With r²SCAN, we obtain for an O atom (neighbours Ga at 1.80 Å (which has 4 O), Zn at 1.91 Å (4 O), Zn at 1.92 Å (5 O); 3.78 Å from the defect) at an O vacancy (charge 0; the missing O was bonded to 2 Ga and 1 Zn; nearest metals Ga at 1.0 Å, Ga at 2.0 Å, Zn at 2.4 Å, Zn at 3.1 Å and Zn at 3.6 Å) in amorphous mixed oxide of indium, gallium and zinc in the atomic proportions 1:3:6 (remark: such values missed their lab check; a learned potential made the glass) a C_Q (e²qQ/h) of ¹⁷O of 4.90 MHz and a quadrupolar asymmetry parameter η_Q of 0.61. With LAK on r²SCAN geometries, we obtain for an O atom (bonded to 1 In and 3 Zn; 3.65 Å from the defect) at an O vacancy with one H 2.9 Å away (charge -1; as H on metal; the missing O was bonded to 4 Zn; the metals nearest to the vacant site are Zn at 1.1 Å, Zn at 1.6 Å, Zn at 2.2 Å, Zn at 3.2 Å and Zn at 3.3 Å) in amorphous mixed oxide of indium, gallium and zinc in the atomic proportions 1:1:4 (remark: such values missed their lab check; a learned potential made the glass; metals trap two of the electrons, and in HSE06 such forms are almost never as stable as charge +1; includes a lasting rearrangement of the glass) a C_Q (e²qQ/h) of ¹⁷O of 1.61 MHz. With r²SCAN, we obtain for an O atom (bonded to 4 Zn; 3.79 Å from the defect) at interstitial H (charge -1; as a hydroxyl; nearest metals Zn at 2.5 Å, Zn at 2.6 Å, Zn at 2.6 Å, In at 2.7 Å and In at 2.7 Å) in amorphous In-Zn mixed oxide with a molar In-to-Zn ratio of 1:2 (remark: such values missed their lab check; a learned potential made the glass; it may ionize in a larger cell; metals trap two of the electrons, and in HSE06 such forms are almost never as stable as charge +1; includes a lasting rearrangement of the glass; the sign means little, as η is near 1) a C_Q (e²qQ/h) of ¹⁷O of -2.60 MHz and a quadrupolar asymmetry parameter η_Q of 1. Calculations on an O atom (neighbours Ga at 1.85 Å (which has 5 O), Ga at 1.97 Å (4 O), In at 2.17 Å (5 O), In at 2.54 Å (6 O); 2.48 Å from the defect) at an O vacancy holding two H (charge 0; as two H on metals; the missing O was bonded to 2 In and 2 Ga; nearest metals Ga at 2.2 Å, Ga at 2.2 Å, In at 2.3 Å, In at 2.8 Å and In at 3.4 Å) in amorphous In-Ga mixed oxide with a molar In-to-Ga ratio of 1:1 with LAK on r²SCAN geometries (remark: such values missed their lab check; a learned potential made the glass; the sign means little, as η is near 1) yield a C_Q (e²qQ/h) of ¹⁷O of -1.72 MHz and a quadrupolar asymmetry parameter η_Q of 0.93. With HSE06 on r²SCAN geometries, we obtain for an O atom (bonded to 2 In and 1 Ga; 2.91 Å from the defect) at an O vacancy with one H 2.2 Å away (charge -1; as H on metal; the missing O was bonded to 2 In and 2 Ga; the metals nearest to the vacant site are In at 1.5 Å, Zn at 1.7 Å, In at 2.3 Å, Ga at 2.8 Å and Ga at 3.7 Å) in amorphous mixed oxide of indium, gallium and zinc in the atomic proportions 4:2:3 (remark: such values missed their lab check; a learned potential made the glass; metals trap two of the electrons, and in HSE06 such forms are almost never as stable as charge +1) a C_Q (e²qQ/h) of ¹⁷O of 4.97 MHz. Calculations on an O atom (neighbours Ga at 1.80 Å (which has 4 O), Zn at 1.91 Å (4 O), Zn at 1.91 Å (4 O); 3.32 Å from the defect) at an O vacancy (charge +2; the missing O was bonded to 1 Ga and 2 Zn; nearest metals Zn at 2.5 Å, Zn at 2.5 Å, Ga at 2.8 Å, Ga at 3.1 Å and Ga at 3.4 Å) in amorphous Ga-Zn mixed oxide with a molar Ga-to-Zn ratio of 1:1 with HSE06 on r²SCAN geometries (remark: such values missed their lab check; a learned potential made the glass; includes a lasting rearrangement of the glass) yield a C_Q (e²qQ/h) of ¹⁷O of 5.20 MHz and a quadrupolar asymmetry parameter η_Q of 0.51. Calculations on an O atom (bonded to 2 In and 1 Ga; 2.97 Å from the defect) at an O vacancy (charge 0; the missing O was bonded to 1 In and 2 Ga; nearest metals In at 1.6 Å, Ga at 1.7 Å, Ga at 2.2 Å, Zn at 3.4 Å and Zn at 3.5 Å) in amorphous mixed oxide of indium, gallium and zinc in the atomic proportions 2:1:1 with r²SCAN (remark: such values missed their lab check; a learned potential made the glass) yield a C_Q (e²qQ/h) of ¹⁷O of 5.01 MHz and a quadrupolar asymmetry parameter η_Q of 0.14. With HSE06 on r²SCAN geometries, we obtain for an O atom (bonded to 1 In and 2 Ga; 1.85 Å from the defect) at an O vacancy (charge +2; the missing O was bonded to 2 Ga and 1 Zn; nearest metals Ga at 1.4 Å, Zn at 2.2 Å, Ga at 2.5 Å, Zn at 2.7 Å and Zn at 2.8 Å) in amorphous mixed oxide of indium, gallium and zinc in the atomic proportions 2:1:3 (remark: such values missed their lab check; a learned potential made the glass; includes a lasting rearrangement of the glass) a C_Q (e²qQ/h) of ¹⁷O of 5.24 MHz. Calculations on an O atom (neighbours Ga at 1.85 Å (which has 4 O), Ga at 1.91 Å (5 O), Ga at 2.10 Å (5 O); 2.45 Å from the defect) at interstitial H (charge -1; as H on metal; nearest metals Ga at 1.5 Å, Ga at 2.6 Å, Ga at 2.7 Å, In at 2.8 Å and Ga at 3.1 Å) in amorphous In-Ga oxide (In:Ga = 1:5) with LAK on r²SCAN geometries (remark: such values missed their lab check; a learned potential made the glass; usually not the lowest form at this charge; includes a lasting rearrangement of the glass) yield a C_Q (e²qQ/h) of ¹⁷O of 5.55 MHz and a quadrupolar asymmetry parameter η_Q of 0.63. With r²SCAN, we obtain for an O atom (bonded to 3 In and 1 Zn; 3.16 Å from the defect) at interstitial H (charge -1; as H on metal; nearest metals Ga at 1.6 Å, In at 2.0 Å, Zn at 3.0 Å, Ga at 3.1 Å and In at 3.5 Å) in amorphous mixed oxide of indium, gallium and zinc in the atomic proportions 2:3:1 (remark: such values missed their lab check; a learned potential made the glass; usually not the lowest form at this charge; includes a lasting rearrangement of the glass) a C_Q (e²qQ/h) of ¹⁷O of -1.48 MHz and a quadrupolar asymmetry parameter η_Q of 0.72. With r²SCAN, we obtain for an O atom (bonded to 2 In and 1 Ga; 2.39 Å from the defect) at interstitial H (charge -1; as a hydroxyl; nearest metals Ga at 2.4 Å, In at 2.6 Å, Ga at 2.8 Å, In at 3.0 Å and In at 3.1 Å) in amorphous In-Ga mixed oxide with a molar In-to-Ga ratio of 2:1 (remark: such values missed their lab check; a learned potential made the glass; metals trap two of the electrons, and in HSE06 such forms are almost never as stable as charge +1) a C_Q (e²qQ/h) of ¹⁷O of 5.39 MHz and a quadrupolar asymmetry parameter η_Q of 0.82. With LAK on r²SCAN geometries, we obtain for an O atom (bonded to 4 In; 3.45 Å from the defect) at interstitial H (charge -1; as a hydroxyl; nearest metals Zn at 2.5 Å, In at 2.6 Å, In at 2.6 Å, In at 2.7 Å and In at 3.1 Å) in amorphous In-Zn oxide (In:Zn = 5:1) (remark: such values missed their lab check; a learned potential made the glass; it may ionize in a larger cell; metals trap two of the electrons, and in HSE06 such forms are almost never as stable as charge +1; includes a lasting rearrangement of the glass) a C_Q (e²qQ/h) of ¹⁷O of 2.22 MHz. With r²SCAN, we obtain for an O atom (bonded to 1 In, 1 Ga and 2 Zn; 3.31 Å from the defect) at interstitial H (charge -1; as H on metal; nearest metals Zn at 1.7 Å, Ga at 1.9 Å, Zn at 2.4 Å, Ga at 2.5 Å and In at 3.4 Å) in amorphous mixed oxide of indium, gallium and zinc in the atomic proportions 1:2:1 (remark: such values missed their lab check; a learned potential made the glass; usually not the lowest form at this charge) a C_Q (e²qQ/h) of ¹⁷O of -4.23 MHz and a quadrupolar asymmetry parameter η_Q of 0.73. With HSE06 on r²SCAN geometries, we obtain for an O atom (bonded to 2 Ga and 1 Zn; 3.47 Å from the defect) at interstitial H (charge -1; as a hydroxyl; nearest metals Ga at 2.5 Å, Zn at 2.5 Å, Ga at 2.5 Å, Ga at 2.7 Å and Ga at 2.8 Å) in amorphous Ga-Zn mixed oxide with a molar Ga-to-Zn ratio of 2:1 (remark: such values missed their lab check; a learned potential made the glass; metals trap two of the electrons) a C_Q (e²qQ/h) of ¹⁷O of 4.66 MHz. With HSE06 on r²SCAN geometries, we obtain for an O atom (bonded to 3 In and 1 Ga; 3.76 Å from the defect) at an O vacancy (charge 0; the missing O was bonded to 4 In; nearest metals In at 1.4 Å, In at 2.1 Å, In at 2.2 Å, In at 2.5 Å and In at 3.8 Å) in amorphous mixed oxide of indium, gallium and zinc in the atomic proportions 10:1:1 (remark: such values missed their lab check; a learned potential made the glass; it may ionize in a larger cell) a C_Q (e²qQ/h) of ¹⁷O of -2.16 MHz. Calculations on an O atom (bonded to 2 In and 1 Ga at 1.85 to 2.16 Å) in amorphous mixed oxide of indium, gallium and zinc in the atomic proportions 4:1:1 (pristine, quenched model 6) with LAK on r²SCAN geometries (remark: such values missed their lab check; a learned potential made the glass) yield a C_Q (e²qQ/h) of ¹⁷O of 4.61 MHz.